DFT results

HSEsol gives a film, in (001) orientation, of PtCu2 (about 11 Å thick, with Fe for the outermost Cu) a WF of 4.87 eV.

DFT-PBEsol gives neutral gallium on the titanium site (Ga_Ti) in hexagonal Ti2RhPtGa2 [No. 187] (36-atom cell) an electronic density of states near the Fermi level (within about 0.4 eV) of 0.607 states/eV per atom.

DFT-r2SCAN gives tetragonal Zr2Ir [No. 140] a heat of formation of -0.76 eV atom⁻¹.

r2SCAN+rVV10 predicts that NbCo [Pnma] has a calculated energy band gap of 0.00 eV.

HSEsol predicts that Sb7PS12 [Pm] (remark: doubtful: it includes the strain energy of another functional's geometry) has a Sb2S3–P2S3 mixing energy (Pnma endmembers as reference) of 14.95 meV atom⁻¹.

DFT-HSE06 predicts that the (11-20) surface of YScCSe [P63mc] (9.0 Å film) (remark: doubtful: this k-mesh is coarse for a metal) has an electron affinity (EA) of 3.36 eV.

DFT-HSE06 predicts that monoclinic CsIBr [No. 8] has an incompressibility of 6 GPa.

DFT-r2SCAN gives the (001) surface of Y2SiSe [I41/amd] (8.6 Å film) a mean distance to the closest neighbouring atom of 2.864 angstrom, a geometric slab thickness excluding atomic radii of 6.016 angstrom and a smallest interatomic separation of 2.791 angstrom.

DFT-HSE06 gives the (11-20) surface of SrAuP [P-6m2] (8.5 Å film) a calculated minimum direct band gap of 0.726 eV.

DFT-PBEsol predicts that orthorhombic W6Nb3Mo3Pt4 [No. 42] has a heat of formation of -0.09 eV atom⁻¹.

DFT (LDA) gives In substituting for Al (site 6 of 6) in PtNiCu2Al6 [P3m1] (1 in 24) an electronic density of states near the Fermi level (within about 0.4 eV) of 0.202 states/eV per atom.

DFT-r2SCAN predicts that orthorhombic Ta4Nb4Pb [No. 44] (remark: doubtful: the cells may differ in a second way, such as a distortion that only some of them made, so their differences needn't come from the stated change) has an electronic density of states near the Fermi level (within about 0.4 eV) of 0.865 states/eV per atom and a Nb8Pb–Ta8Pb mixing energy (I4/mmm endmembers as reference) of -6.717 meV atom⁻¹.

AM05 predicts that zirconium-site molybdenum (Mo_Zr) in hexagonal Zr2S [No. 194] (1 in 16) (remark: doubtful: it includes the strain energy of another functional's geometry) has a substitution energy of 1.96 eV.

mBEEF gives a (100)-oriented monoclinic Cs3Rb2I5 surface [No. 12] (7.6 Å film) an electron affinity (EA) of 1.90 eV.

optB88-vdW gives aluminum-site germanium (Ge_Al) (site 1 of 2) in tetragonal GaAl4As3Sb2 [No. 119] (1 in 20) (remark: doubtful: it includes the strain energy of another functional's geometry) a substitution energy of 1.43 eV.

rev-vdW-DF2 gives a (100)-oriented tetragonal Sc2Pd2Sn surface [No. 127] (7.5 Å film) an electronic density of states near the Fermi level (within about 0.2 eV) of 0.618 states/eV per atom.

rMS-RPBEl gives Hg2SiS4 [I-42m] a calculated energy band gap of 1.39 eV.

DFT-PBEsol predicts that K2IBr3 [C2/m] has a ρ of 2.998 g/cm^3, a mean distance to the closest neighbouring atom of 2.981 angstrom, an a of 8.658 angstrom, a b-axis lattice constant of 4.864 angstrom, an average distance between each Br atom and its closest neighbour of 2.917 angstrom and an average distance between each I atom and its closest neighbour of 2.701 angstrom.

DFT-HSE06 gives a (110)-oriented tetragonal FeRh2Al3 surface [No. 123] (4.1 Å film) a calculated energy band gap of 0.00 eV.

rev-vdW-DF2 gives cadmium-site gallium (Ga_Cd) (site 1 of 3) in triclinic Cd3HgZnS5 [No. 1] (1 in 9) (remark: doubtful: it includes the strain energy of another functional's geometry) a substitution energy of 0.42 eV.

PET-OMat-S+D3(BJ) (machine-learned potential) gives SrAg2SnS4 [I222] an incompressibility of 45 GPa.

DFT (LDA) predicts that a film, in (001) orientation, of SrMgZn (about 8 Å thick (on the ordered crystal's own axes), with Eu for the outermost Sr) has a calculated energy band gap of 0.00 eV.

HSEsol predicts that the (100) surface of LaRhNiAl2 [P4/nmm] (4.3 Å film) (remark: doubtful: it includes the strain energy of another functional's geometry) has a γ_surf of 1.33 J/m2.

DFT-HSE06 gives strontium-site lanthanum (La_Sr) in orthorhombic SrAg2S2 [No. 70] (1 in 6) (remark: doubtful: it includes the strain energy of another functional's geometry) a substitution energy of 0.94 eV.

r2SCAN+D3(BJ) predicts that zirconium-site tungsten (W_Zr) in rhombohedral Ca4Zr3TaN8 [No. 166] (1 in 6) has an electronic density of states near the Fermi level (within about 0.4 eV) of 0.203 states/eV per atom.

DFT-PBEsol predicts that a (110)-oriented tetragonal RuIrO4 surface [No. 109] (6.7 Å film) has a WF of 5.75 eV.

DFT-PBEsol gives a film, in (11-20) orientation, of Ru2Co2NiAl5 (about 8 Å thick (on the ordered crystal's own axes), with Cu for the outermost Al) a mean distance to the closest neighbouring atom of 2.442 angstrom, an out-of-plane distance between the outermost atoms of 6.354 angstrom and a d_NN between a substituted site and the rest of the film of 2.452 angstrom.

DFT-HSE06 predicts that tetragonal YSi2 has an electronic density of states near the Fermi level (within about 0.4 eV) of 0.345 states/eV per atom.

DFT-HSE06 predicts that neutral interstitial hafnium (Hf_i) in orthorhombic BaHfS3 [No. 63] (30-atom cell, from the pure elements) (remark: doubtful: it includes the strain energy of another functional's geometry) has a formation energy of 0.20 eV.

DFT-PBEsol gives trigonal Sr5Sb4O15 [No. 164] a heat of formation of -2.19 eV atom⁻¹.

DFT-HSE06 gives a neutral selenium monovacancy (V_Se) (next to 2 Mo and 1 W) in orthorhombic WMo3Se4Te4 [No. 25] (24-atom cell) a calculated max. energy gap near E_F of 0.654 eV and a calculated occupied-unoccupied gap of 0.654 eV.

HSE06+D3(BJ) gives bismuth-site cadmium (Cd_Bi) (site 2 of 3) in nevskite (BiSe) (1 in 18) a calculated occupied-unoccupied gap of 0.000 eV.